First-principles data

According to LDA, a (010)-oriented surface of HgGa2Se2 in C2/m, No. 12 (3.7 Å thin film) has an ionization potential of 5.11 eV. At the HSE level, a (11-20)-oriented surface of HNiOCl in P63mc, No. 186 (8.3 Å thin film) shows an ionization potential of 7.78 eV. At the GGA-PBEsol level, a (001)-oriented surface of α-BaCu2S2 (20.4 Å thin film) shows an ionization potential of 2.83 eV. According to HSE, the (11-20) surface of HgZn4SeTe4 in R3m (8.6 Å film) has an ionization potential of 5.73 eV. According to HSE06+D3, a sheet of MoSSe in Pnnm (3 layers) has an ionization potential of 5.64 eV. At the r2SCAN+rVV10 level, a (110)-oriented surface of ZrRhAs in F-43m, No. 216 (10.7 Å thin film) shows an ionization potential of 3.93 eV. According to vdW-DF2, a (11-20)-oriented surface of B4PAsSb2 in R3m, No. 160 (8.7 Å thin film) has an ionization potential of 5.27 eV. According to LDA+U, a (10-11)-oriented surface of MgMn2F6 in R-3, No. 148 (9.2 Å thin film) has an ionization potential of 7.10 eV. According to HSE, a (11-20)-oriented surface of RbSnInCl6 in P312, No. 149 (10.6 Å thin film) has an ionization potential of 7.32 eV. At the HSE06@PBE level, a sheet of epsilon-InSe in P-6m2 (1 layer) shows an ionization potential of 6.38 eV. At the LDA level, a sheet of InAlSe3 (remark: doubtful) shows an ionization potential of 6.35 eV. According to mBEEF, a (11-20)-oriented surface of Th2N2Se in P-3m1, No. 164 (4.0 Å thin film) has an ionization potential of 4.42 eV. At the PBEsol+D3 level, the (010) surface of BaCF in C2/m (8.7 Å film) shows an ionization potential of 3.80 eV. At the LDA level, a (100)-oriented surface of InGa2As2Sb in Imm2, No. 44 (4.2 Å thin film) shows an ionization potential of 5.14 eV. At the HISS level, a (110)-oriented surface of NaBa2RuO6 in Fm-3m, No. 225 (5.8 Å thin film) shows an ionization potential of 6.22 eV. At the r2SCAN+D3(BJ) level, a sheet of β-As2Te3 in R-3m (1 layer) shows an ionization potential of 4.96 eV.